{"formula": "Tl2ZnVF6", "sg": "Fm-3m, No. 225", "xc": "r2SCAN+U", "electron density-of-states effective mass [m₀]": 0.66, "CB effective density of states at 300 K [cm⁻³]": 1.3e+19, "CB1–CB2 separation within the CBM spin channel [eV]": 1.45, "separation between Ec↑ and Ec↓ [eV]": 0.15, "hole DOS effective mass [m₀]": 35, "valence-band effective DOS at 300 K [cm⁻³]": 5.1e+21}
{"formula": "Mg14ZnNiO16", "sg": "P4/mmm", "xc": "r2SCAN+U", "bulk modulus [GPa]": 171}
{"formula": "Pd5AuAl6", "sg": "Cmmm, No. 65", "xc": "r2SCAN", "reflectivity (450 nm) [%]": 42, "reflectivity (550 nm) [%]": 31, "reflectivity (633 nm) [%]": 66, "reflectivity (650 nm) [%]": 75}
{"formula": "Ca2Cu2Zn15", "sg": "R-3m, No. 166", "xc": "r2SCAN", "unscreened Drude plasma energy [eV]": 5.00, "lowest of the three principal unscreened plasma energies [eV]": 4.58, "position of the lowest plasmon resonance [eV]": 11.78, "−ε′/ε″ (633 nm)": 0.66, "solar absorptivity of the opaque material [%]": 26, "luminous transmittance T_lum for a 10 nm thin film [%]": 20}
{"formula": "La2Mg2Ag9In", "sg": "C222, No. 21", "xc": "r2SCAN", "In 5s orbital occupancy per atom": 1.4, "DOS-weighted average of E − EF over occupied In 5s states [eV]": -6.08, "In 5p orbital occupancy per atom": 2.9, "DOS-weighted average of E − EF over occupied In 5p states [eV]": -2.92}
{"formula": "Sr3Zn2Si3", "sg": "Cmcm", "xc": "r2SCAN", "N(EF) [per eV per atom]": 0.50}
{"formula": "La3GaSb", "sg": "P2_1/m, No. 11", "xc": "r2SCAN+rVV10", "logarithmic volume derivative of the magnetic moment": 1.60, "bulk modulus under hydrostatic loading [GPa]": 48.0}
{"formula": "VCo2Rh", "sg": "P4/mmm, No. 123", "xc": "r2SCAN", "NN Co–Co separation [Å]": 2.53, "nearest-neighbour bond length d(V–Rh) [Å]": 2.53}
{"formula": "Cs2ZnS2", "sg": "Ibam", "xc": "r2SCAN+rVV10", "Cs 5p orbital occupancy per atom": 6.0, "Cs 5p-band center vs. VBM (occupied states) [eV]": -8.13, "Zn 3d orbital occupancy per atom": 10, "Zn 3d-band center vs. VBM (occupied states) [eV]": -5.61, "S 3p orbital occupancy per atom": 5.3, "S 3p-band center vs. VBM (occupied states) [eV]": -1.20}
{"formula": "RhIrB", "sg": "Fdd2, No. 43", "xc": "r2SCAN", "nearest-neighbour bond length d(Ir–B) [Å]": 2.11, "nearest-neighbour bond length d(Rh–B) [Å]": 2.20}
{"formula": "C7H7ClCoN2O4", "sg": "C2/c, No. 15", "xc": "r2SCAN+rVV10 shifted to the HSE06 gap", "n(0)": 1.65, "optical dielectric constant": 2.72, "refractive index at 589 nm": 1.67, "double refraction at long wavelengths": 0.215, "birefringence (λ = 589 nm)": 0.226, "Abbe value": 54}
{"formula": "Y2NiGa3", "sg": "P3m1, No. 156", "xc": "r2SCAN", "mean Bader charge on yttrium atoms [e]": 1.65, "mean Bader charge on nickel atoms [e]": -1.01, "mean Bader charge on gallium atoms [e]": -0.77}